r²SCAN+rVV10 predicts that an inhibitor layer of dichlorodimethylsilane (bound by SiMe2Cl2 → SiC2H6* + 2 Cl*) on bare W(110) surface (1.48 nm² cell) (remark: this method missed its lab check on layers' densities and losses; its electronic state is in doubt) has a saturation coverage, until sites run out or further molecules gain over 0.7 eV less than the first of 2.0 molecules per nm².
rev-vdW-DF2//r²SCAN+rVV10 gives an inhibitor layer of imidazole (bound by imidazole → C3H3N2* + H*, opening a bond of the surface) on amorphous Si3N4, surface groups: 4.3 NH2/nm² + 4.3 NH/nm² (1.16 nm² cell) (remark: r2SCAN+rVV10 missed its lab check on layers' densities and losses; one more molecule would fit; one patch of a glass that a learned potential made; sensitive to the site; the slab has a lower form; this layer may not form) a saturation coverage, until sites run out or further molecules gain over 0.7 eV less than the first of 1.7 molecules per nm².
optB88-vdW//r²SCAN+rVV10 gives an inhibitor layer of octylphosphonic acid (bound by OctPO3H2 → PC8H18O3* + ½ H2) on bare Cu(111) surface (1.48 nm² cell) (remark: r2SCAN+rVV10 missed its lab check on layers' densities and losses) a saturation coverage, until sites run out or further molecules gain over 1.4 eV less than the first of 5.4 molecules per nm².
ωB97M-V//r²SCAN+rVV10 predicts that an inhibitor layer of trimethoxy(propyl)silane (bound by Si(nPr)(OMe)3 + H* → SiC5H13O2* + CH4O) on hydroxylated monoclinic ZrO2(-111), with 4.5 bridging OH per nm² (1.33 nm² cell) (remark: r2SCAN+rVV10 missed its lab check on layers' densities and losses; sensitive to the site) has a saturation coverage, until sites run out or further molecules gain over 1.0 eV less than the first of 2.3 molecules per nm².